PBEsol ΔSCF on r2SCAN+rVV10 geometries predicts that a Cl atom (in ClHSSb; bonded to Sb) of the adsorbed product of the step O-SbCl2* + H2S → O-SbCl(SH)* + HCl (earlier: SbCl3 binds at O-H and loses Cl as HCl) on (101) surface of α-cristobalite SiO2 with a single-silanol density of 4.9 nm⁻² (coverage 0.61 per nm²) (remark: its lab check passed, but had no case like this; the product may have lower forms; less sure, as electrons probably drifted into a level that the hole pulls down) has an EB(Cl 2p3/2) (adsorbate-free surface E_vac = 0, calibrated to one experimental line) of 204.79 eV. PBEsol ΔSCF on r2SCAN+rVV10 geometries predicts that a Cl atom (bonded to W, and to Rh of the surface; one of 2 alike) of intact adsorbed WCl6 on clean Rh(111) surface (coverage 1.01 per nm²) (remark: its lab check passed, but had no case like this; at best metastable, as a reacted form is lower) has a Cl 2p3/2 core-level binding energy (CLBE, Fermi-level reference, aligned to one measured peak) of 198.61 eV. PBEsol ΔSCF on r2SCAN+rVV10 geometries predicts that a Cl atom (bonded to 2 In of the surface) of reacted SiHCl3 (split into Cl2HSi (on O) and Cl (on In)) on (111)-oriented bixbyite In2O3 with a bare surface (coverage 0.56 per nm²) (remark: its lab check passed, but had no case like this; other products may be lower) has an EB(Cl 2p3/2) (adsorbate-free surface E_vac = 0, calibrated to one experimental line) of 203.40 eV. PBEsol ΔSCF on r2SCAN+rVV10 geometries predicts that a Cl atom (in Cl4Si2; bonded to Si; one of 3 alike) of reacted Si2Cl6 (split into Cl4Si2 (on Cu and O) and 2 × Cl (on Cu)) on bare Cu2O (111) substrate (coverage 0.81 per nm²) (remark: its lab check passed, but had no case like this; another termination may be more stable; the surface is metastable, as it has a lower form; other products may be lower) has an EB(Cl 2p3/2) (adsorbate-free surface E_vac = 0, calibrated to one experimental line) of 204.83 eV. r2SCAN ΔSCF on r2SCAN+rVV10 geometries predicts that a Cl atom (bonded to Ga of the surface; accepting 3 H bonds from O) of reacted SiMe3Cl (split into C3H9Si (on O) and Cl (on Ga)) on OH-terminated β-Ga2O3(010) with 5.8 terminal and 5.8 bridging hydroxyls per nm² (coverage 0.73 per nm²) (remark: its lab check passed, but had no case like this; other products may be lower) has an EB(Cl 2p3/2) (adsorbate-free surface E_vac = 0, calibrated to one experimental line) of 203.41 eV. r2SCAN ΔSCF on r2SCAN+rVV10 geometries predicts that a Cl atom (in Cl5Si2; bonded to Si; accepting an H bond from S; one of 5 alike) of the adsorbed product of the step S-H* + Si2Cl6 → S-Si(SiCl3)Cl2* + HCl (SiCl3 = trichlorosilyl) on zinc-blende ZnS(110) surface with one H2S for every top-layer Zn, a third of them dissociated into SH and H (coverage 0.82 per nm²) (remark: its lab check passed, but had no case like this; the surface is metastable, as it has a lower form; the product may have lower forms) has an EB(Cl 2p3/2) (adsorbate-free surface E_vac = 0, calibrated to one experimental line) of 204.79 eV. r2SCAN ΔSCF on HSE06 geometries gives an added Cl atom (bonded to 2 Ga at 2.26 to 2.48 Å with an angle of 120°; 6.4 Å into the amorphous InGaZnO4 from the interface) at an O vacancy with added Cl (charge +1; 6.4 Å into the amorphous InGaZnO4 from the interface) in a stack of a-SiO2 on a-InGaZnO4 (model 2) (remark: atoms' shifts narrowly missed their lab check; one small model of the interface; includes a wider rearrangement of the stack) a Cl 2p3/2 core-level binding energy referenced to the a-InGaZnO4 VBM (calibrated against one experimental line) of 198.17 eV. r2SCAN ΔSCF on r2SCAN+rVV10 geometries predicts that a Cl atom (bonded to Ta of the surface) of reacted GaCl3 (split into Cl2Ga (on Ta) and Cl (on Ta)) on distorted form of the adsorbate-free c-TaN(100) surface (coverage 0.65 per nm²) (remark: its lab check passed, but had no case like this; the thin slab distorts; the surface is metastable, as it has a lower form; the slab is probably too thin, so it may be 0.4 eV off; other products may be lower) has a Cl 2p3/2 core-level binding energy (CLBE, Fermi-level reference, aligned to one measured peak) of 198.40 eV. r2SCAN ΔSCF on r2SCAN+rVV10 geometries gives a surface Cl atom (bonded to Zn of the adsorbate; 2.7 Å above the adsorbate-free surface's top heavy atom) beside reacted ZnMe2 (split into CH3ClZn (with Cl from the slab, with no bond to the surface) and CH3 (on Si)) on dimerized Si(100) (2×1) with a monolayer of Cl, one on each dimer atom (coverage 0.85 per nm²) (remark: its lab check passed, but had no case like this; other products may be lower) an EB(Cl 2p3/2) (adsorbate-free surface E_vac = 0, calibrated to one experimental line) of 204.16 eV. PBEsol ΔSCF on r2SCAN+rVV10 geometries gives a Cl atom (bonded to Ga, and to Ni of the surface) of intact adsorbed GaCl3 on bare NiSi(010), in the setting Pnma, whose b is the shortest axis (coverage 0.89 per nm²) (remark: its lab check passed, but had no case like this; the thin slab distorts; the surface is metastable, as it has a lower form; partly dissociated, with a bond stretched by over 18%; at best metastable, as a reacted form is lower) a Cl 2p3/2 core-level binding energy (CLBE, Fermi-level reference, aligned to one measured peak) of 198.60 eV. r2SCAN ΔSCF on r2SCAN+rVV10 geometries predicts that a Cl atom (bonded to 3 La of the surface) of reacted SiCl4 (split into Cl3Si (on La and O) and Cl (on La)) on bare (0001)-oriented slab of hexagonal La2O3 (coverage 0.83 per nm²) (remark: its lab check passed, but had no case like this; other products may be lower; a little less sure, as it converged slowly) has an EB(Cl 2p3/2) (adsorbate-free surface E_vac = 0, calibrated to one experimental line) of 202.31 eV. RPBE ΔSCF on r2SCAN+rVV10 geometries predicts that a Cl atom (in CH3AlCl; bonded to Al, and to Ti of the surface) of the adsorbed product of the step AlMe2Cl → AlMeCl* + Me* on bare TiN(100) (coverage 0.86 per nm²) (remark: its lab check passed, but had no case like this; the program warned about the relaxation's electronic state; the product may have lower forms) has a Cl 2p3/2 core-level binding energy (CLBE, Fermi-level reference, aligned to one measured peak) of 199.56 eV.